Computed values

At the DFT (LDA) level, monoclinic HfZrTiS6 in Cm (remark: doubtful: it includes the strain energy of another functional's geometry) shows an energy of mixing from HfZr2S6 and HfTi2S6 in the C2/m structure of 9.446 meV/atom.